Relaxed structures from a DFT study of Ir(acac)3 adsorbed on Ir(111) precovered with 3.1 C2H5 per nm²

They can include metastable forms and reference structures, such as a clean host or a free molecule. Learned potentials proposed many of the starting structures, and made any amorphous part.

A slab (C25H46Ir151O6), relaxed in rev-vdW-DF2 with the first 100 atoms held:
228
Lattice="13.643 0 0 -6.8215 11.8152 0 0 0 35" pbc="T T F"
Ir 1.364 0.788 6
Ir 4.093 0.788 6
Ir 6.821 0.788 6
Ir 9.55 0.788 6
Ir 12.279 0.788 6
Ir 0 3.151 6
Ir 2.729 3.151 6
Ir 5.457 3.151 6
Ir 8.186 3.151 6
Ir 10.914 3.151 6
Ir -1.364 5.514 6
Ir 1.364 5.514 6
Ir 4.093 5.514 6
Ir 6.822 5.514 6
Ir 9.55 5.514 6
Ir -2.729 7.877 6
Ir 0 7.877 6
Ir 2.729 7.877 6
Ir 5.457 7.877 6
Ir 8.186 7.877 6
Ir -4.093 10.24 6
Ir -1.364 10.24 6
Ir 1.364 10.24 6
Ir 4.093 10.24 6
Ir 6.822 10.24 6
Ir 0 0 8.228
Ir 2.729 0 8.228
Ir 5.457 0 8.228
Ir 8.186 0 8.228
Ir 10.914 0 8.228
Ir -1.364 2.363 8.228
Ir 1.364 2.363 8.228
Ir 4.093 2.363 8.228
Ir 6.822 2.363 8.228
Ir 9.55 2.363 8.228
Ir -2.729 4.726 8.228
Ir 0 4.726 8.228
Ir 2.729 4.726 8.228
Ir 5.457 4.726 8.228
Ir 8.186 4.726 8.228
Ir -4.093 7.089 8.228
Ir -1.364 7.089 8.228
Ir 1.364 7.089 8.228
Ir 4.093 7.089 8.228
Ir 6.821 7.089 8.228
Ir -5.457 9.452 8.228
Ir -2.729 9.452 8.228
Ir 0 9.452 8.228
Ir 2.729 9.452 8.228
Ir 5.457 9.452 8.228
Ir 0 1.575 10.456
Ir 2.729 1.575 10.456
Ir 5.457 1.575 10.456
Ir 8.186 1.575 10.456
Ir 10.914 1.575 10.456
Ir -1.364 3.938 10.456
Ir 1.364 3.938 10.456
Ir 4.093 3.938 10.456
Ir 6.822 3.938 10.456
Ir 9.55 3.938 10.456
Ir -2.729 6.301 10.456
Ir 0 6.301 10.456
Ir 2.729 6.301 10.456
Ir 5.457 6.301 10.456
Ir 8.186 6.301 10.456
Ir -4.093 8.665 10.456
Ir -1.364 8.665 10.456
Ir 1.364 8.665 10.456
Ir 4.093 8.665 10.456
Ir 6.821 8.665 10.456
Ir -5.457 11.027 10.456
Ir -2.729 11.027 10.456
Ir 0 11.027 10.456
Ir 2.729 11.027 10.456
Ir 5.457 11.027 10.456
Ir 1.364 0.788 12.684
Ir 4.093 0.788 12.684
Ir 6.821 0.788 12.684
Ir 9.55 0.788 12.684
Ir 12.279 0.788 12.684
Ir 0 3.151 12.684
Ir 2.729 3.151 12.684
Ir 5.457 3.151 12.684
Ir 8.186 3.151 12.684
Ir 10.914 3.151 12.684
Ir -1.364 5.514 12.684
Ir 1.364 5.514 12.684
Ir 4.093 5.514 12.684
Ir 6.822 5.514 12.684
Ir 9.55 5.514 12.684
Ir -2.729 7.877 12.684
Ir 0 7.877 12.684
Ir 2.729 7.877 12.684
Ir 5.457 7.877 12.684
Ir 8.186 7.877 12.684
Ir -4.093 10.24 12.684
Ir -1.364 10.24 12.684
Ir 1.364 10.24 12.684
Ir 4.093 10.24 12.684
Ir 6.822 10.24 12.684
Ir 8.172 0.004 14.91
Ir 10.914 0.017 14.903
Ir -1.369 2.376 14.928
Ir 1.365 2.375 14.897
Ir 4.096 2.357 14.881
Ir 6.825 2.374 14.905
Ir 9.563 2.362 14.905
Ir -2.706 4.717 14.942
Ir 0.015 4.736 14.942
Ir 2.726 4.736 14.899
Ir 5.469 4.719 14.905
Ir 8.178 4.719 14.913
Ir -4.086 7.084 14.906
Ir -1.355 7.091 14.939
Ir 1.367 7.087 14.894
Ir 4.08 7.079 14.9
Ir 6.817 7.095 14.902
Ir 5.462 9.441 14.896
Ir 8.174 9.436 14.898
Ir -2.729 9.467 14.904
Ir -0.008 9.471 14.903
Ir 2.729 9.461 14.882
Ir -6.82 11.813 14.883
Ir -4.081 11.8 14.901
Ir -1.364 11.805 14.922
Ir -0.001 1.515 17.041
Ir 2.749 1.557 17.044
Ir 1.381 8.702 17.049
Ir 5.453 1.579 17.059
Ir 8.188 1.596 17.057
Ir 4.116 3.918 17.051
Ir 9.544 3.946 17.073
Ir -2.747 6.307 17.106
Ir 5.429 6.299 17.052
Ir 8.17 6.31 17.069
Ir -0.021 6.372 17.135
Ir -4.101 8.664 17.067
Ir -1.388 8.688 17.072
Ir 4.068 8.656 17.056
Ir -5.471 11.017 17.057
Ir 2.742 11.031 17.051
Ir 5.453 11.024 17.054
Ir 10.903 1.573 17.231
Ir 1.386 3.845 17.22
Ir -1.351 3.963 17.182
Ir 2.683 6.3 17.184
Ir 6.781 8.668 17.229
Ir 0.026 11.034 17.22
Ir 6.803 3.938 17.256
Ir -2.756 11.022 17.261
C 1.901 4.521 19.216
C 1.892 6.007 19.172
O 0.536 6.492 19.207
C 0.776 3.601 19.257
C 0.405 11.084 19.32
C 10.899 1.494 19.361
O -0.561 4.014 19.366
C 6.697 4.066 19.378
H 8.661 6.554 19.387
C 6.59 8.632 19.352
C -2.886 11.156 19.382
H 0.349 1.485 19.546
H 1.223 9.079 19.547
H 1.364 11.605 19.48
H 4.139 0.395 19.634
H 10.786 0.432 19.634
H 2.842 4.097 19.58
H 6.364 5.091 19.611
H 6.269 7.612 19.619
H -5.073 11.164 19.596
H 11.898 1.825 19.673
H 7.739 3.974 19.711
H 7.618 8.762 19.71
H 5.94 10.688 19.73
H -0.382 11.725 19.744
H 8.822 2.035 19.773
H 4.767 3.14 19.826
H 9.966 3.408 19.815
H 2.956 7.774 19.839
H 4.62 9.498 19.755
H -2.054 10.549 19.76
H 2.036 1.946 19.881
H 6.14 2.021 19.904
O -2.436 6.117 19.861
H -0.501 9.174 19.907
H -4.288 9.597 19.904
C 0.991 2.281 19.965
C 0.448 9.728 19.995
C 5.68 9.652 20.016
C -4.173 10.684 20.029
C 9.845 2.337 20.057
C 5.829 3.057 20.113
H 3.767 6.239 20.216
C 2.787 6.739 20.163
C 8.957 6.499 20.457
C -3.237 6.792 20.634
Ir -0.649 5.598 20.66
H 8.79 5.456 20.77
H 0.72 2.399 21.03
H 8.318 7.162 21.051
H 5.768 9.584 21.119
H 0.701 9.825 21.069
H -4.172 10.905 21.116
H 9.932 2.235 21.156
H 5.899 3.213 21.208
H 2.327 6.745 21.163
O 1.012 4.989 21.644
C -2.849 7.689 21.639
O -1.892 4.698 21.965
O -0.548 7.135 21.959
H -3.651 8.282 22.079
C -1.573 7.879 22.187
H 2.92 3.468 22.623
H -1.156 9.94 22.588
C 0.98 4.362 22.766
C -1.499 4.081 23.02
C -1.338 9.01 23.151
C 2.346 4.085 23.333
H 10.772 2.485 23.406
C -0.167 3.921 23.438
H 2.895 5.031 23.453
C 11.029 3.471 23.826
H 10.133 4.102 23.763
H -0.456 8.804 23.77
H -2.216 9.174 23.79
H 2.297 3.568 24.299
H -0.011 3.387 24.373
H 11.317 3.331 24.876

A slab (C25H46Ir151O6), relaxed in rev-vdW-DF2 with the first 100 atoms held:
228
Lattice="13.643 0 0 -6.8215 11.8152 0 0 0 35" pbc="T T F"
Ir 1.364 0.788 6
Ir 4.093 0.788 6
Ir 6.821 0.788 6
Ir 9.55 0.788 6
Ir 12.279 0.788 6
Ir 0 3.151 6
Ir 2.729 3.151 6
Ir 5.457 3.151 6
Ir 8.186 3.151 6
Ir 10.914 3.151 6
Ir -1.364 5.514 6
Ir 1.364 5.514 6
Ir 4.093 5.514 6
Ir 6.822 5.514 6
Ir 9.55 5.514 6
Ir -2.729 7.877 6
Ir 0 7.877 6
Ir 2.729 7.877 6
Ir 5.457 7.877 6
Ir 8.186 7.877 6
Ir -4.093 10.24 6
Ir -1.364 10.24 6
Ir 1.364 10.24 6
Ir 4.093 10.24 6
Ir 6.822 10.24 6
Ir 0 0 8.228
Ir 2.729 0 8.228
Ir 5.457 0 8.228
Ir 8.186 0 8.228
Ir 10.914 0 8.228
Ir -1.364 2.363 8.228
Ir 1.364 2.363 8.228
Ir 4.093 2.363 8.228
Ir 6.822 2.363 8.228
Ir 9.55 2.363 8.228
Ir -2.729 4.726 8.228
Ir 0 4.726 8.228
Ir 2.729 4.726 8.228
Ir 5.457 4.726 8.228
Ir 8.186 4.726 8.228
Ir -4.093 7.089 8.228
Ir -1.364 7.089 8.228
Ir 1.364 7.089 8.228
Ir 4.093 7.089 8.228
Ir 6.821 7.089 8.228
Ir -5.457 9.452 8.228
Ir -2.729 9.452 8.228
Ir 0 9.452 8.228
Ir 2.729 9.452 8.228
Ir 5.457 9.452 8.228
Ir 0 1.575 10.456
Ir 2.729 1.575 10.456
Ir 5.457 1.575 10.456
Ir 8.186 1.575 10.456
Ir 10.914 1.575 10.456
Ir -1.364 3.938 10.456
Ir 1.364 3.938 10.456
Ir 4.093 3.938 10.456
Ir 6.822 3.938 10.456
Ir 9.55 3.938 10.456
Ir -2.729 6.301 10.456
Ir 0 6.301 10.456
Ir 2.729 6.301 10.456
Ir 5.457 6.301 10.456
Ir 8.186 6.301 10.456
Ir -4.093 8.665 10.456
Ir -1.364 8.665 10.456
Ir 1.364 8.665 10.456
Ir 4.093 8.665 10.456
Ir 6.821 8.665 10.456
Ir -5.457 11.027 10.456
Ir -2.729 11.027 10.456
Ir 0 11.027 10.456
Ir 2.729 11.027 10.456
Ir 5.457 11.027 10.456
Ir 1.364 0.788 12.684
Ir 4.093 0.788 12.684
Ir 6.821 0.788 12.684
Ir 9.55 0.788 12.684
Ir 12.279 0.788 12.684
Ir 0 3.151 12.684
Ir 2.729 3.151 12.684
Ir 5.457 3.151 12.684
Ir 8.186 3.151 12.684
Ir 10.914 3.151 12.684
Ir -1.364 5.514 12.684
Ir 1.364 5.514 12.684
Ir 4.093 5.514 12.684
Ir 6.822 5.514 12.684
Ir 9.55 5.514 12.684
Ir -2.729 7.877 12.684
Ir 0 7.877 12.684
Ir 2.729 7.877 12.684
Ir 5.457 7.877 12.684
Ir 8.186 7.877 12.684
Ir -4.093 10.24 12.684
Ir -1.364 10.24 12.684
Ir 1.364 10.24 12.684
Ir 4.093 10.24 12.684
Ir 6.822 10.24 12.684
Ir 8.172 0.004 14.91
Ir 10.914 0.018 14.902
Ir -1.369 2.376 14.929
Ir 1.365 2.375 14.898
Ir 4.095 2.357 14.882
Ir 6.825 2.374 14.905
Ir 9.563 2.362 14.905
Ir -2.706 4.717 14.942
Ir 0.015 4.736 14.942
Ir 2.726 4.736 14.899
Ir 5.469 4.719 14.905
Ir 8.178 4.719 14.913
Ir -4.086 7.084 14.906
Ir -1.356 7.091 14.939
Ir 1.367 7.087 14.894
Ir 4.08 7.079 14.9
Ir 6.817 7.095 14.902
Ir 5.462 9.441 14.896
Ir 8.174 9.437 14.898
Ir -2.729 9.467 14.904
Ir -0.009 9.472 14.903
Ir 2.729 9.461 14.882
Ir -6.82 11.813 14.883
Ir -4.081 11.8 14.901
Ir -1.365 11.805 14.922
Ir -0.001 1.515 17.041
Ir 2.748 1.557 17.045
Ir 1.38 8.703 17.048
Ir 5.453 1.579 17.059
Ir 8.188 1.597 17.057
Ir 4.115 3.918 17.051
Ir 9.543 3.946 17.073
Ir -2.748 6.307 17.107
Ir 5.429 6.299 17.052
Ir 8.169 6.31 17.069
Ir -0.022 6.372 17.133
Ir -4.102 8.665 17.067
Ir -1.389 8.689 17.071
Ir 4.068 8.657 17.056
Ir -5.472 11.018 17.057
Ir 2.741 11.031 17.051
Ir 5.453 11.024 17.054
Ir 10.903 1.573 17.23
Ir 1.386 3.845 17.222
Ir -1.352 3.963 17.182
Ir 2.683 6.3 17.185
Ir 6.781 8.668 17.229
Ir 0.025 11.034 17.22
Ir 6.802 3.938 17.256
Ir -2.756 11.022 17.26
C 1.896 4.525 19.218
C 1.888 6.011 19.172
O 0.533 6.497 19.203
C 0.77 3.606 19.26
C 0.403 11.086 19.319
C 10.898 1.491 19.36
O -0.567 4.02 19.365
C 6.694 4.062 19.378
H 8.644 6.547 19.375
C 6.589 8.633 19.352
C -2.888 11.158 19.381
H 1.361 11.607 19.481
H 4.144 0.395 19.633
H 10.785 0.429 19.632
H 0.343 1.491 19.555
H 2.836 4.101 19.585
H 6.367 5.089 19.613
H 6.263 7.614 19.619
H 1.223 9.082 19.55
H -5.075 11.181 19.593
H 11.898 1.822 19.673
H 7.735 3.962 19.712
H 7.616 8.759 19.71
H 5.945 10.692 19.728
H -0.385 11.727 19.743
H 8.822 2.031 19.771
H 4.757 3.148 19.823
H 9.966 3.405 19.818
O -2.445 6.123 19.843
H 2.954 7.778 19.837
H 4.621 9.506 19.756
H -2.06 10.545 19.76
H 2.03 1.954 19.892
H 6.123 2.019 19.898
H -0.503 9.175 19.902
H -4.301 9.609 19.904
C 0.984 2.288 19.973
C 0.445 9.73 19.995
C 5.682 9.657 20.016
C -4.179 10.695 20.027
C 9.844 2.333 20.056
C 5.818 3.057 20.11
H 3.761 6.242 20.219
C 2.782 6.744 20.163
C 8.946 6.489 20.444
C -3.25 6.796 20.615
Ir -0.66 5.61 20.652
H 8.791 5.444 20.753
H 0.711 2.41 21.037
H 8.304 7.144 21.043
H 5.771 9.59 21.119
H 0.692 9.826 21.07
H -4.178 10.918 21.114
H 9.93 2.228 21.156
H 5.889 3.211 21.205
H 2.32 6.754 21.161
O 0.996 5.005 21.646
C -2.866 7.7 21.614
O -0.565 7.155 21.942
O -1.909 4.72 21.958
H -3.671 8.291 22.051
C -1.592 7.899 22.161
H -1.23 9.974 22.549
H 2.909 3.518 22.643
C 0.958 4.391 22.776
C -1.522 4.119 23.024
C -1.364 9.039 23.116
H 10.655 2.598 23.365
C -0.193 3.962 23.448
C 2.322 4.121 23.353
H 2.859 5.072 23.488
H -0.458 8.861 23.71
C 10.998 3.533 23.837
H 10.146 4.226 23.847
H -2.228 9.175 23.781
H 2.267 3.596 24.314
H -0.04 3.44 24.392
H 11.31 3.31 24.864

A slab (C25H46Ir151O6), relaxed in rev-vdW-DF2 with the first 100 atoms held:
228
Lattice="13.643 0 0 -6.8215 11.8152 0 0 0 35" pbc="T T F"
Ir 1.364 0.788 6
Ir 4.093 0.788 6
Ir 6.821 0.788 6
Ir 9.55 0.788 6
Ir 12.279 0.788 6
Ir 0 3.151 6
Ir 2.729 3.151 6
Ir 5.457 3.151 6
Ir 8.186 3.151 6
Ir 10.914 3.151 6
Ir -1.364 5.514 6
Ir 1.364 5.514 6
Ir 4.093 5.514 6
Ir 6.822 5.514 6
Ir 9.55 5.514 6
Ir -2.729 7.877 6
Ir 0 7.877 6
Ir 2.729 7.877 6
Ir 5.457 7.877 6
Ir 8.186 7.877 6
Ir -4.093 10.24 6
Ir -1.364 10.24 6
Ir 1.364 10.24 6
Ir 4.093 10.24 6
Ir 6.822 10.24 6
Ir 0 0 8.228
Ir 2.729 0 8.228
Ir 5.457 0 8.228
Ir 8.186 0 8.228
Ir 10.914 0 8.228
Ir -1.364 2.363 8.228
Ir 1.364 2.363 8.228
Ir 4.093 2.363 8.228
Ir 6.822 2.363 8.228
Ir 9.55 2.363 8.228
Ir -2.729 4.726 8.228
Ir 0 4.726 8.228
Ir 2.729 4.726 8.228
Ir 5.457 4.726 8.228
Ir 8.186 4.726 8.228
Ir -4.093 7.089 8.228
Ir -1.364 7.089 8.228
Ir 1.364 7.089 8.228
Ir 4.093 7.089 8.228
Ir 6.821 7.089 8.228
Ir -5.457 9.452 8.228
Ir -2.729 9.452 8.228
Ir 0 9.452 8.228
Ir 2.729 9.452 8.228
Ir 5.457 9.452 8.228
Ir 0 1.575 10.456
Ir 2.729 1.575 10.456
Ir 5.457 1.575 10.456
Ir 8.186 1.575 10.456
Ir 10.914 1.575 10.456
Ir -1.364 3.938 10.456
Ir 1.364 3.938 10.456
Ir 4.093 3.938 10.456
Ir 6.822 3.938 10.456
Ir 9.55 3.938 10.456
Ir -2.729 6.301 10.456
Ir 0 6.301 10.456
Ir 2.729 6.301 10.456
Ir 5.457 6.301 10.456
Ir 8.186 6.301 10.456
Ir -4.093 8.665 10.456
Ir -1.364 8.665 10.456
Ir 1.364 8.665 10.456
Ir 4.093 8.665 10.456
Ir 6.821 8.665 10.456
Ir -5.457 11.027 10.456
Ir -2.729 11.027 10.456
Ir 0 11.027 10.456
Ir 2.729 11.027 10.456
Ir 5.457 11.027 10.456
Ir 1.364 0.788 12.684
Ir 4.093 0.788 12.684
Ir 6.821 0.788 12.684
Ir 9.55 0.788 12.684
Ir 12.279 0.788 12.684
Ir 0 3.151 12.684
Ir 2.729 3.151 12.684
Ir 5.457 3.151 12.684
Ir 8.186 3.151 12.684
Ir 10.914 3.151 12.684
Ir -1.364 5.514 12.684
Ir 1.364 5.514 12.684
Ir 4.093 5.514 12.684
Ir 6.822 5.514 12.684
Ir 9.55 5.514 12.684
Ir -2.729 7.877 12.684
Ir 0 7.877 12.684
Ir 2.729 7.877 12.684
Ir 5.457 7.877 12.684
Ir 8.186 7.877 12.684
Ir -4.093 10.24 12.684
Ir -1.364 10.24 12.684
Ir 1.364 10.24 12.684
Ir 4.093 10.24 12.684
Ir 6.822 10.24 12.684
Ir 8.169 0.004 14.911
Ir 10.911 0.016 14.905
Ir -1.37 2.376 14.93
Ir 1.366 2.375 14.901
Ir 4.096 2.357 14.884
Ir 6.822 2.372 14.91
Ir 9.562 2.361 14.905
Ir -2.706 4.716 14.939
Ir 0.016 4.735 14.941
Ir 2.727 4.735 14.901
Ir 5.468 4.72 14.907
Ir 8.177 4.717 14.911
Ir -4.086 7.08 14.898
Ir -1.355 7.089 14.938
Ir 1.367 7.085 14.892
Ir 4.08 7.079 14.902
Ir 6.816 7.096 14.901
Ir 5.462 9.441 14.897
Ir 8.176 9.438 14.89
Ir -2.727 9.467 14.902
Ir -0.008 9.471 14.902
Ir 2.729 9.46 14.884
Ir -6.822 11.814 14.88
Ir -4.078 11.802 14.903
Ir -1.366 11.805 14.925
Ir -0.002 1.513 17.042
Ir -4.101 8.653 17.05
Ir 1.381 8.697 17.045
Ir -5.476 11.022 17.046
Ir 2.753 1.559 17.051
Ir 5.45 1.572 17.071
Ir 8.186 1.601 17.057
Ir 4.118 3.919 17.056
Ir 9.545 3.947 17.072
Ir -2.749 6.308 17.103
Ir 5.429 6.306 17.055
Ir 8.17 6.311 17.063
Ir -0.023 6.372 17.131
Ir -1.383 8.687 17.07
Ir 4.071 8.655 17.062
Ir 2.738 11.031 17.054
Ir 5.45 11.023 17.055
Ir 10.9 1.573 17.232
Ir 1.384 3.844 17.224
Ir -1.354 3.965 17.181
Ir 2.681 6.299 17.189
Ir 6.795 8.678 17.227
Ir 0.022 11.027 17.224
Ir 6.805 3.944 17.251
Ir -2.756 11.018 17.271
C 1.879 4.52 19.223
C 1.879 6.007 19.174
O 0.525 6.497 19.206
C 0.744 3.61 19.253
O -0.591 4.035 19.349
C -3.294 10.853 19.34
C 0.525 11.073 19.296
C 10.883 1.498 19.362
C 6.742 4.15 19.368
H 8.667 6.617 19.38
C 6.732 8.757 19.355
H -4.403 10.861 19.364
H 1.609 11.282 19.383
H 0.297 1.494 19.52
H 10.806 0.433 19.637
H 2.813 4.089 19.599
H 6.446 5.193 19.573
H 6.836 0.147 19.694
H 11.868 1.866 19.681
H 8.786 1.984 19.741
H 7.785 4.035 19.688
H 6.505 7.729 19.678
H 0.758 8.945 19.718
H 7.763 8.989 19.663
H -2.992 9.841 19.655
H 5.923 10.767 19.666
H 9.9 3.381 19.829
H 4.712 9.471 19.797
H 1.97 1.948 19.919
H 4.79 3.31 19.861
O -2.442 6.16 19.855
H 2.87 7.8 19.863
H 3.852 1.107 19.954
H 6.121 2.145 19.954
C 0.927 2.288 19.964
C 9.797 2.304 20.05
H -0.87 9.556 20.029
C 5.762 9.728 20.01
C 5.851 3.196 20.14
C 0.198 9.82 20.085
H 3.768 6.297 20.183
C 2.764 6.749 20.166
C 4.044 0.085 20.311
C 8.959 6.574 20.451
H -1.698 11.812 20.483
C -3.232 6.849 20.627
Ir -0.667 5.612 20.656
H 8.779 5.539 20.782
H 0.616 2.404 21.018
H 8.331 7.256 21.033
H 9.863 2.183 21.149
H 5.895 9.723 21.11
H 5.938 3.379 21.23
H 2.328 6.707 21.176
H 0.468 9.958 21.15
H -3.282 11.783 21.292
O 0.982 4.975 21.645
C -2.833 7.739 21.632
O -1.926 4.724 21.955
O -0.549 7.133 21.969
H -3.627 8.347 22.069
C -1.561 7.892 22.2
H 2.833 3.353 22.634
C 0.938 4.341 22.762
H -1.605 9.956 22.816
C -1.546 4.104 23.013
C -1.333 8.972 23.224
H 10.573 2.632 23.314
C 2.298 4.025 23.325
C -0.218 3.918 23.432
H 2.891 4.949 23.397
H -0.281 8.982 23.533
C 10.966 3.527 23.822
H 10.145 4.254 23.882
H -1.965 8.794 24.108
H 2.239 3.55 24.311
H -0.072 3.379 24.366
H 11.288 3.244 24.831

A slab (C25H46Ir151O6), relaxed in rev-vdW-DF2 with the first 100 atoms held:
228
Lattice="13.643 0 0 -6.8215 11.8152 0 0 0 35" pbc="T T F"
Ir 1.364 0.788 6
Ir 4.093 0.788 6
Ir 6.821 0.788 6
Ir 9.55 0.788 6
Ir 12.279 0.788 6
Ir 0 3.151 6
Ir 2.729 3.151 6
Ir 5.457 3.151 6
Ir 8.186 3.151 6
Ir 10.914 3.151 6
Ir -1.364 5.514 6
Ir 1.364 5.514 6
Ir 4.093 5.514 6
Ir 6.822 5.514 6
Ir 9.55 5.514 6
Ir -2.729 7.877 6
Ir 0 7.877 6
Ir 2.729 7.877 6
Ir 5.457 7.877 6
Ir 8.186 7.877 6
Ir -4.093 10.24 6
Ir -1.364 10.24 6
Ir 1.364 10.24 6
Ir 4.093 10.24 6
Ir 6.822 10.24 6
Ir 0 0 8.228
Ir 2.729 0 8.228
Ir 5.457 0 8.228
Ir 8.186 0 8.228
Ir 10.914 0 8.228
Ir -1.364 2.363 8.228
Ir 1.364 2.363 8.228
Ir 4.093 2.363 8.228
Ir 6.822 2.363 8.228
Ir 9.55 2.363 8.228
Ir -2.729 4.726 8.228
Ir 0 4.726 8.228
Ir 2.729 4.726 8.228
Ir 5.457 4.726 8.228
Ir 8.186 4.726 8.228
Ir -4.093 7.089 8.228
Ir -1.364 7.089 8.228
Ir 1.364 7.089 8.228
Ir 4.093 7.089 8.228
Ir 6.821 7.089 8.228
Ir -5.457 9.452 8.228
Ir -2.729 9.452 8.228
Ir 0 9.452 8.228
Ir 2.729 9.452 8.228
Ir 5.457 9.452 8.228
Ir 0 1.575 10.456
Ir 2.729 1.575 10.456
Ir 5.457 1.575 10.456
Ir 8.186 1.575 10.456
Ir 10.914 1.575 10.456
Ir -1.364 3.938 10.456
Ir 1.364 3.938 10.456
Ir 4.093 3.938 10.456
Ir 6.822 3.938 10.456
Ir 9.55 3.938 10.456
Ir -2.729 6.301 10.456
Ir 0 6.301 10.456
Ir 2.729 6.301 10.456
Ir 5.457 6.301 10.456
Ir 8.186 6.301 10.456
Ir -4.093 8.665 10.456
Ir -1.364 8.665 10.456
Ir 1.364 8.665 10.456
Ir 4.093 8.665 10.456
Ir 6.821 8.665 10.456
Ir -5.457 11.027 10.456
Ir -2.729 11.027 10.456
Ir 0 11.027 10.456
Ir 2.729 11.027 10.456
Ir 5.457 11.027 10.456
Ir 1.364 0.788 12.684
Ir 4.093 0.788 12.684
Ir 6.821 0.788 12.684
Ir 9.55 0.788 12.684
Ir 12.279 0.788 12.684
Ir 0 3.151 12.684
Ir 2.729 3.151 12.684
Ir 5.457 3.151 12.684
Ir 8.186 3.151 12.684
Ir 10.914 3.151 12.684
Ir -1.364 5.514 12.684
Ir 1.364 5.514 12.684
Ir 4.093 5.514 12.684
Ir 6.822 5.514 12.684
Ir 9.55 5.514 12.684
Ir -2.729 7.877 12.684
Ir 0 7.877 12.684
Ir 2.729 7.877 12.684
Ir 5.457 7.877 12.684
Ir 8.186 7.877 12.684
Ir -4.093 10.24 12.684
Ir -1.364 10.24 12.684
Ir 1.364 10.24 12.684
Ir 4.093 10.24 12.684
Ir 6.822 10.24 12.684
Ir 5.451 -0.001 14.905
Ir 8.197 0.002 14.911
Ir 10.905 0.004 14.921
Ir 1.366 2.378 14.901
Ir 4.096 2.367 14.878
Ir 6.824 2.376 14.91
Ir 9.559 2.357 14.896
Ir 12.276 2.354 14.898
Ir -2.723 4.725 14.904
Ir 2.722 4.74 14.903
Ir 5.468 4.728 14.909
Ir 8.172 4.723 14.901
Ir -4.087 7.089 14.9
Ir -1.343 7.08 14.942
Ir 1.37 7.085 14.898
Ir 4.087 7.093 14.91
Ir 6.82 7.106 14.9
Ir 8.179 9.446 14.899
Ir -2.726 9.464 14.905
Ir 0.006 9.454 14.888
Ir 2.737 9.473 14.915
Ir 5.463 9.45 14.902
Ir -4.081 11.807 14.895
Ir 6.82 11.813 14.89
Ir 0.008 4.726 14.987
Ir 0.033 1.539 17.049
Ir 2.75 1.568 17.049
Ir 4.119 3.927 17.044
Ir 9.511 3.963 17.05
Ir 5.453 1.581 17.064
Ir 8.184 1.586 17.064
Ir -1.372 3.923 17.114
Ir -2.744 6.31 17.081
Ir 5.451 6.317 17.062
Ir 8.177 6.315 17.068
Ir -4.083 8.66 17.063
Ir -1.36 8.675 17.074
Ir 1.364 8.691 17.059
Ir 4.101 8.668 17.067
Ir -5.447 11.036 17.055
Ir 0 11.032 17.058
Ir 5.467 11.038 17.064
Ir 10.915 1.608 17.193
Ir 1.405 3.894 17.241
Ir -0.02 6.331 17.199
Ir 2.692 6.307 17.156
Ir 6.829 8.684 17.239
Ir -2.716 11.019 17.247
Ir 2.729 11.039 17.241
Ir 6.811 3.938 17.256
C 11.426 2.475 19.047
H -1.612 3.482 18.959
C 2.131 4.502 19.242
C 2.038 6.006 19.181
O 0.687 6.44 19.305
C 7.078 8.924 19.348
C 6.665 3.979 19.382
H 3.175 4.165 19.362
C -2.664 11.018 19.373
C 2.551 10.985 19.369
H 12.198 1.838 19.507
H 8.162 8.854 19.54
H 8.842 0.095 19.647
H 2.581 1.909 19.638
H 9.609 3.541 19.608
H 5.834 4.663 19.623
H 9.131 6.498 19.562
H 3.092 7.837 19.614
H 6.781 9.959 19.584
H 1.873 10.146 19.601
H -0.514 11.371 19.572
H 3.801 0.197 19.68
H 5.541 2.138 19.742
H 7.59 4.462 19.731
H -3.411 10.278 19.707
H 7.3 1.952 19.897
C 1.206 3.574 19.863
H -1.002 9.682 19.861
H 4.358 9.904 19.92
H 0.906 1.438 20.049
C 10.325 2.817 20.037
H 6.566 6.897 19.982
C -1.31 10.731 20
H 4.546 11.665 19.956
C 6.463 2.645 20.082
H 3.954 6.355 20.112
C 2.967 6.836 20.053
H 5.228 8.053 20.063
C 1.688 2.193 20.216
C 6.307 7.943 20.209
C 3.841 10.844 20.159
H 9.762 1.913 20.314
O -2.047 5.991 20.313
O 0.048 3.865 20.356
C 9.334 6.508 20.651
H 10.758 3.267 20.949
C -2.866 6.789 20.914
H 9.102 5.499 21.029
Ir -0.193 5.736 21.062
H 2.567 6.954 21.068
H 8.679 7.234 21.139
H -1.335 10.945 21.085
H 6.38 2.79 21.179
H 3.627 10.84 21.246
H 1.934 2.195 21.294
H 6.514 8.123 21.283
C -2.529 7.828 21.798
O 1.586 5.328 21.945
O -0.175 7.499 22.029
H -3.356 8.438 22.159
C -1.256 8.151 22.281
O -1.231 4.987 22.614
H 3.658 3.91 22.682
H -0.186 9.887 22.938
C 1.708 4.712 23.066
C -1.066 9.299 23.234
H -1.947 9.949 23.278
C 3.142 4.483 23.468
H 3.659 5.451 23.548
C -0.709 4.409 23.635
C 0.664 4.259 23.883
H 11.327 3.079 24.105
H -0.868 8.898 24.242
H 3.225 3.947 24.42
C -1.721 3.859 24.603
H 0.945 3.745 24.801
H -2.417 4.656 24.903
H -1.248 3.433 25.495
